Calculated properties

Compound, Space group, Case, Method, Result
C3H8Cl5N2NaO2Os, P-1, "(101) slab, H-terminated, with O beneath, from the bulk band edges", HSE06, electron affinity 4.69 eV
Ca2GeSiN4, I-4, interstitial H, r²SCAN with HSE06 band edges, transition level above valence band (+1/-1) 3.02 eV; transition level below conduction band (+1/-1) 1.99 eV